Simulation summary

Q: What does harmonic transition-state theory on rev-vdW-DF2 give for the reaction Si3H8* → SiH3SiH2SiH2* + H* on Si-terminated tetragonal MoSi2(112) precovered with 1.8 C6H6 per nm² (cell cross-section 1.65 nm^2) (remark: this method missed its lab check on clean surfaces' barriers)?
A: The log10 of the forward rate constant in s⁻¹ at 200 °C is 4.4, the log10 of the forward rate constant in s⁻¹ at 300 °C is 5.6 and the log10 of the forward rate constant in s⁻¹ at 400 °C is 6.5.

Q: What does harmonic transition-state theory on r2SCAN+rVV10//rev-vdW-DF2 give for IrO(chd)* → Ir(chd)* + O* on the Ir(111) surface (chd: 1,3-cyclohexadiene) (remark: the same calculation in rev-vdW-DF2 missed its lab check on barriers; an adsorbate's ring lies on the surface, and has nearly left its metal)?
A: The log10 of the forward rate constant in s⁻¹ at 200 °C is 8.0, the log10 of the forward rate constant in s⁻¹ at 300 °C is 9.0 and the log10 of the forward rate constant in s⁻¹ at 400 °C is 9.7.

Q: What does harmonic transition-state theory on optB88-vdW//rev-vdW-DF2 give for the reaction Ru(MeCp)2* → Ru(MeCp)* + (MeCp)* on Ru(0001) precovered with 1.3 (MeCp) per nm² (cell cross-section 1.59 nm^2) (remark: the same calculation in rev-vdW-DF2 missed its lab check on clean surfaces' barriers; DFT didn't follow the whole path; may be too fast, as any rise to the separated fragments isn't counted)?
A: The log10 of the forward rate constant in s⁻¹ at 200 °C is -1.7, the log10 of the forward rate constant in s⁻¹ at 300 °C is 1.0, the log10 of the forward rate constant in s⁻¹ at 400 °C is 2.8 and the log₁₀ of the reaction probability per gas-surface collision at 300 °C, without blocking by the layer is -7.2.

Task: estimate the harmonic transition-state theory on r2SCAN+rVV10//rev-vdW-DF2 result for the reaction HCO* → CO* + H* on Si-terminated ZrSi2(021) (axes c < a < b) (remark: the same calculation in rev-vdW-DF2 missed its lab check on barriers).
Answer: log10 of the forward rate constant in s⁻¹ at 200 °C 2.7, log10 of the forward rate constant in s⁻¹ at 300 °C 4.5, log10 of the forward rate constant in s⁻¹ at 400 °C 5.8 and log10 of the reverse reaction rate per site in s⁻¹ at unit coverages and 300 °C 2.3

Q: What does harmonic transition-state theory on optB88-vdW//rev-vdW-DF2 give for the elementary step Si3H8* → SiH3SiH2SiH2* + H* on CoSi(100) (Co/Si termination, PF3 precoverage 4.3 nm⁻²) (cell cross-section 1.17 nm^2) (remark: the same calculation in rev-vdW-DF2 missed its lab check on clean surfaces' barriers)?
A: The log10 of the forward rate constant in s⁻¹ at 200 °C is 11.4, the log10 of the forward rate constant in s⁻¹ at 300 °C is 11.7, the log10 of the forward rate constant in s⁻¹ at 400 °C is 11.9 and the log₁₀ of the reaction probability per gas-surface collision at 300 °C, without blocking by the layer is 0.0.

Task: estimate the harmonic transition-state theory on rev-vdW-DF2 result for the reaction ScCp2Cl* → Sc(cyclo[CCHCHCHCH])CpCl* + H* on Al/Sc-terminated Al3Sc(111) precovered with 5.4 C2H5 per nm² (cell cross-section 2.03 nm^2) (remark: this method missed its lab check on clean surfaces' barriers; the barrier may be too high, as the path starts above the reactants' lowest state; may be too fast, as any rise to the separated fragments isn't counted).
Answer: log10 of the forward rate constant in s⁻¹ at 200 °C -7.8, log10 of the forward rate constant in s⁻¹ at 300 °C -4.3, log10 of the forward rate constant in s⁻¹ at 400 °C -1.7 and log₁₀ of the reaction probability per gas-surface collision at 300 °C, without blocking by the layer -16.4

Task: estimate the harmonic transition-state theory on rev-vdW-DF2 result for the reaction Rh(acac)(cod)* → Rh(acac)* + cod* on Rh(211) precovered with 7.9 NH per nm² (1.78 nm² cell, acac: acetylacetonate, cod: 1,5-cyclooctadiene) (remark: this method missed its lab check on clean surfaces' barriers; the surface itself rearranges; the path may rise further; only an estimate, as no saddle converged; may be too fast, as any rise to the separated fragments isn't counted).
Answer: log10 of the forward rate constant in s⁻¹ at 200 °C -5.6, log10 of the forward rate constant in s⁻¹ at 300 °C -2.5, log10 of the forward rate constant in s⁻¹ at 400 °C -0.3 and log₁₀ of the reaction probability per gas-surface collision at 300 °C, without blocking by the layer -9.5

Task: estimate the harmonic transition-state theory on r2SCAN+rVV10//rev-vdW-DF2 result for the reaction Hf(CH3)2Cp2* → Hf(CH3)2(Cp)* + (Cp)* on Si-terminated HfSi(210) (axes b < c < a) (remark: the same calculation in rev-vdW-DF2 missed its lab check on barriers; DFT didn't follow the whole path).
Answer: log10 of the forward rate constant in s⁻¹ at 200 °C -0.9, log10 of the forward rate constant in s⁻¹ at 300 °C 1.4, log10 of the forward rate constant in s⁻¹ at 400 °C 2.9, log10 of the reverse reaction rate per site in s⁻¹ at unit coverages and 300 °C -8.3 and common logarithm of the reaction probability per molecule striking the surface from the gas at 300 °C -4.9

Task: estimate the harmonic transition-state theory on rev-vdW-DF2 result for the reaction Ti(CH2)(CH3)* → Ti(CH3)* + CH2* on Si/Ti-terminated C54-TiSi2(131) (axes a < b < c) (remark: this method missed its lab check on barriers; the saddle has no imaginary mode on a rigid slab).
Answer: log10 of the forward rate constant in s⁻¹ at 200 °C 5.8, log10 of the forward rate constant in s⁻¹ at 300 °C 6.8, log10 of the forward rate constant in s⁻¹ at 400 °C 7.6 and log10 of the reverse reaction rate per site in s⁻¹ at unit coverages and 300 °C 10.6

Task: estimate the harmonic transition-state theory on optB88-vdW//rev-vdW-DF2 result for the reaction Cu(CF2C(O)CHC(CF3)O)(cod)* → Cu(CF2C(O)CHC(CF3)O)* + cod* on Al/Cu-terminated η2-CuAl(001) (axes b < c < a) (cod: 1,5-cyclooctadiene) (remark: the same calculation in rev-vdW-DF2 missed its lab check on barriers; only an estimate, as no saddle converged).
Answer: log10 of the forward rate constant in s⁻¹ at 200 °C 3.1, log10 of the forward rate constant in s⁻¹ at 300 °C 4.8, log10 of the forward rate constant in s⁻¹ at 400 °C 6.1 and log10 of the reverse reaction rate per site in s⁻¹ at unit coverages and 300 °C 1.2

Task: estimate the harmonic transition-state theory on RPBE//rev-vdW-DF2 result for the reaction Hf(HCl)(NH2)Cp2Cl* → Hf(NH2)Cp2Cl* + HCl* on Hf/N-terminated HfN(100) (remark: an adsorbate's ring lies on the surface, and has nearly left its metal; only an estimate, as no saddle converged; a reactant or product has no intact minimum; further bonds break past the saddle).
Answer: log10 of the forward rate constant in s⁻¹ at 200 °C 13.0, log10 of the forward rate constant in s⁻¹ at 300 °C 13.1 and log10 of the forward rate constant in s⁻¹ at 400 °C 13.0

Q: What does harmonic transition-state theory on optB88-vdW//rev-vdW-DF2 give for the reaction Cu(P(CH3)3)(Cp)* → Cu(cyclo[CCHCHCHCH])(P(CH3)3)* + H* on Al-terminated θ-CuAl2(001) precovered with 6.0 C2H5 per nm² (cell cross-section 1.83 nm^2) (remark: the same calculation in rev-vdW-DF2 missed its lab check on clean surfaces' barriers; the surface itself rearranges; it may split as it lands; the barrier may be too high, as the path starts above the reactants' lowest state; the layer rearranges into a higher form than its reference, and a lower one may exist; the search may have missed a lower arrangement of the layer; may be too fast, as any rise to the separated fragments isn't counted)?
A: The log10 of the forward rate constant in s⁻¹ at 200 °C is -19.2, the log10 of the forward rate constant in s⁻¹ at 300 °C is -13.8 and the log10 of the forward rate constant in s⁻¹ at 400 °C is -9.9.

Q: What does harmonic transition-state theory on r2SCAN+rVV10//rev-vdW-DF2 give for the reaction CNH2* → NH2* + C* on Al-terminated Ni2Al3(10-11) (remark: the same calculation in rev-vdW-DF2 missed its lab check on barriers)?
A: The log10 of the forward rate constant in s⁻¹ at 200 °C is 6.8, the log10 of the forward rate constant in s⁻¹ at 300 °C is 8.0, the log10 of the forward rate constant in s⁻¹ at 400 °C is 8.8 and the log10 of the reverse reaction rate per site in s⁻¹ at unit coverages and 300 °C is -7.3.

Task: estimate the harmonic transition-state theory on rev-vdW-DF2 result for the reaction Mo(NH2)(PF3)2* → Mo(NH)(PF3)2* + H* on Mo/N-terminated β-Mo2N(001) (remark: this method missed its lab check on barriers).
Answer: log10 of the forward rate constant in s⁻¹ at 200 °C 2.3, log10 of the forward rate constant in s⁻¹ at 300 °C 4.4, log10 of the forward rate constant in s⁻¹ at 400 °C 5.8 and log10 of the reverse reaction rate per site in s⁻¹ at unit coverages and 300 °C 2.5

Q: What does harmonic transition-state theory on RPBE//rev-vdW-DF2 give for the reaction Zr(MeCp)* + H* → Zr* + MeCpH* on Al-terminated D023-ZrAl3(110) (MeCpH: 1-methylcyclopentadiene) (remark: the path's real top is probably higher; a lower minimum lies just before the saddle; only an estimate, as no saddle converged)?
A: The log10 of the forward reaction rate per site in s⁻¹ at unit coverages and 200 °C is -19.4, the log10 of the forward reaction rate per site in s⁻¹ at unit coverages and 300 °C is -13.8 and the log10 of the forward reaction rate per site in s⁻¹ at unit coverages and 400 °C is -9.8.

Task: estimate the harmonic transition-state theory on r2SCAN+rVV10//rev-vdW-DF2 result for the reaction Ru(chd)(CO)3* → Ru(cyclo[CH2CHCHCHCHCH])(CO)3* + H* on Al-terminated RuAl(100) precovered with 4.3 C2H5 per nm² (1.61 nm² cell, chd: 1,3-cyclohexadiene) (remark: the same calculation in rev-vdW-DF2 missed its lab check on clean surfaces' barriers; the barrier may be too high, as the path starts above the reactants' lowest state; no saddle was found on the path; may be too fast, as any rise to the separated fragments isn't counted).
Answer: log10 of the forward rate constant in s⁻¹ at 200 °C -10.9, log10 of the forward rate constant in s⁻¹ at 300 °C -6.8, log10 of the forward rate constant in s⁻¹ at 400 °C -3.9 and log₁₀ of the reaction probability per gas-surface collision at 300 °C, without blocking by the layer -18.2

Q: What does harmonic transition-state theory on r2SCAN+rVV10//rev-vdW-DF2 give for the reaction PtO(cod)* → Pt(cod)* + O* on Pt(111) (cod: 1,5-cyclooctadiene) (remark: the same calculation in rev-vdW-DF2 missed its lab check on barriers)?
A: The log10 of the forward rate constant in s⁻¹ at 200 °C is 11.5, the log10 of the forward rate constant in s⁻¹ at 300 °C is 11.7, the log10 of the forward rate constant in s⁻¹ at 400 °C is 11.8 and the log10 of the reverse reaction rate per site in s⁻¹ at unit coverages and 300 °C is 6.2.

Task: estimate the harmonic transition-state theory on optB88-vdW//rev-vdW-DF2 result for the reaction AlH(EtCp)* → Al(EtCp)* + H* on Al/Ir-terminated IrAl(110) (remark: the same calculation in rev-vdW-DF2 missed its lab check on barriers; an adsorbate's ring lies on the surface, and has nearly left its metal; DFT didn't follow the whole path).
Answer: log10 of the forward rate constant in s⁻¹ at 200 °C 6.0, log10 of the forward rate constant in s⁻¹ at 300 °C 7.2 and log10 of the forward rate constant in s⁻¹ at 400 °C 8.0

Q: What does harmonic transition-state theory on optB88-vdW//rev-vdW-DF2 give for Al(CH3)2Cl_ad → Al(CH3)Cl_ad + CH3_ad on F-precovered Al3Ta(110) (Al-term., 15.1 F_ad/nm²) (cell cross-section 1.4 nm^2) (remark: the same calculation in rev-vdW-DF2 missed its lab check on clean surfaces' barriers; the surface itself rearranges; the layer rearranges into a lower form than its reference; the layer has a lower arrangement that the search missed; the saddle has no imaginary mode on a rigid slab; counts from the reactant's rearranged layer; the search may have missed a lower arrangement of the layer; may include a further rebuilding of the surface; may be too fast, as any rise to the separated fragments isn't counted)?
A: The log10 of the forward rate constant in s⁻¹ at 200 °C is -10.6, the log10 of the forward rate constant in s⁻¹ at 300 °C is -6.8 and the log10 of the forward rate constant in s⁻¹ at 400 °C is -4.1.

Q: What does harmonic transition-state theory on optB88-vdW//rev-vdW-DF2 give for Si3H8(a) → SiH3SiHSiH3(a) + H(a) on Si-terminated Mo3Si(110) predosed to a coverage of 14.8 F atoms/nm² (cell cross-section 1.35 nm^2) (remark: the same calculation in rev-vdW-DF2 missed its lab check on clean surfaces' barriers; the surface itself rearranges; the layer rearranges into a lower form than its reference; it may split as it lands; counts from the reactant's rearranged layer; may include a further rebuilding of the surface)?
A: The log10 of the forward rate constant in s⁻¹ at 200 °C is -3.3, the log10 of the forward rate constant in s⁻¹ at 300 °C is -0.8 and the log10 of the forward rate constant in s⁻¹ at 400 °C is 0.9.

Task: estimate the harmonic transition-state theory on RPBE//rev-vdW-DF2 result for the reaction MoOCl4* → MoCl4* + O* on Mo(321) precovered with 16.2 B per nm² (1.11 nm² cell) (remark: it may split as it lands; the search may have missed a lower arrangement of the layer; the barrier may be far too high, as the top wasn't joined to the reactant; no saddle, as the path falls straight to the products; may be too fast, as any rise to the separated fragments isn't counted).
Answer: log10 of the forward rate constant in s⁻¹ at 200 °C 2.9, log10 of the forward rate constant in s⁻¹ at 300 °C 4.5 and log10 of the forward rate constant in s⁻¹ at 400 °C 5.7

Q: What does harmonic transition-state theory on r2SCAN+rVV10//rev-vdW-DF2 give for the reaction Si3H8* → SiH3SiH2* + SiH3* on Ru/Si-terminated CsCl-type RuSi(110) precovered with 6.2 CO per nm² (cell cross-section 0.97 nm^2) (remark: the same calculation in rev-vdW-DF2 missed its lab check on clean surfaces' barriers; it may split as it lands; the barrier may be too high, as the path starts above the reactants' lowest state; the saddle has no imaginary mode on a rigid slab; the surface itself rearranges)?
A: The log10 of the forward rate constant in s⁻¹ at 200 °C is 0.9, the log10 of the forward rate constant in s⁻¹ at 300 °C is 2.8 and the log10 of the forward rate constant in s⁻¹ at 400 °C is 4.2.

Task: estimate the harmonic transition-state theory on r2SCAN+rVV10//rev-vdW-DF2 result for the reaction Si2H6* → SiH3SiH2* + H* on Si-terminated tetragonal WSi2(112) precovered with 9.6 CO per nm² (cell cross-section 1.24 nm^2) (remark: the same calculation in rev-vdW-DF2 missed its lab check on clean surfaces' barriers; the surface itself rearranges; the layer rearranges into a lower form than its reference; an adsorbed state may be short-lived; the layer has a lower arrangement that the search missed; counts from the reactant's rearranged layer; the search may have missed a lower arrangement of the layer; may include a further rebuilding of the surface; the layer is metastable).
Answer: log10 of the forward rate constant in s⁻¹ at 200 °C -9.7, log10 of the forward rate constant in s⁻¹ at 300 °C -5.9 and log10 of the forward rate constant in s⁻¹ at 400 °C -3.2

Q: What does harmonic transition-state theory on optB88-vdW//rev-vdW-DF2 give for the reaction TiI4* → TiI3* + I* on Al-terminated γ-TiAl(110) precovered with 3.7 CH3CH(CH2)CH3 per nm² (1.37 nm² cell) (remark: the same calculation in rev-vdW-DF2 missed its lab check on clean surfaces' barriers; the surface itself rearranges; an adsorbed state may be short-lived; the layer rearranges into a higher form than its reference, and a lower one may exist; may include a further rebuilding of the surface; may be too fast, as any rise to the separated fragments isn't counted; DFT didn't follow the whole path)?
A: The log10 of the forward rate constant in s⁻¹ at 200 °C is -5.2, the log10 of the forward rate constant in s⁻¹ at 300 °C is -2.3 and the log10 of the forward rate constant in s⁻¹ at 400 °C is -0.2.

Q: What does harmonic transition-state theory on optB88-vdW//rev-vdW-DF2 give for the reaction cyclo[C(CH2CH3)(SiI2)CHCHCHCH]* → cyclo[C(CH2CH3)(SiI)CHCHCHCH]* + I* on Co/Si-terminated CoSi2(110) (remark: the same calculation in rev-vdW-DF2 missed its lab check on barriers)?
A: The log10 of the forward rate constant in s⁻¹ at 200 °C is 13.0, the log10 of the forward rate constant in s⁻¹ at 300 °C is 13.1, the log10 of the forward rate constant in s⁻¹ at 400 °C is 13.1 and the log10 of the reverse reaction rate per site in s⁻¹ at unit coverages and 300 °C is 8.9.

Q: What does harmonic transition-state theory on RPBE//rev-vdW-DF2 give for the reaction Ti(NH3)CpCl* → Ti(NH3)(Cp)* + Cl* on N/Ti-terminated TiN(100)?
A: The log10 of the forward rate constant in s⁻¹ at 200 °C is 6.2, the log10 of the forward rate constant in s⁻¹ at 300 °C is 7.4 and the log10 of the forward rate constant in s⁻¹ at 400 °C is 8.2.

Task: estimate the harmonic transition-state theory on optB88-vdW//rev-vdW-DF2 result for loss of one H atom from adsorbed SiH2F2 to the surface, forming SiHF2* and H*, on Si-terminated Mo5Si3(110) (remark: the same calculation in rev-vdW-DF2 missed its lab check on barriers; the barrier may be too low, as DFT didn't follow the whole path; it probably has a faster way to split).
Answer: log10 of the forward rate constant in s⁻¹ at 200 °C 12.4, log10 of the forward rate constant in s⁻¹ at 300 °C 12.4, log10 of the forward rate constant in s⁻¹ at 400 °C 12.4, log10 of the reverse reaction rate per site in s⁻¹ at unit coverages and 300 °C 6.1 and common logarithm of the reaction probability per molecule striking the surface from the gas at 300 °C 0.0